Calculations on ClCoO3Sr2 (No. 11) with r2SCAN+U and HSE06 yield an optical dielectric constant of 4.24, an ionic permittivity of 10.7, a refractive index of 2.06, a Δn of 0.168, a below-gap reflectance of 0.120 and an electronic polarisability of 13.6 Å³ per formula unit.

Calculations on AlFeIn2O6 (No. 146) with r2SCAN+U and HSE06 yield an optical dielectric constant of 4.29, an ionic permittivity of 10.5, a refractive index of 2.07, a Δn of 0.075, a below-gap reflectance of 0.122 and an electronic polarisability of 13.5 Å³ per formula unit.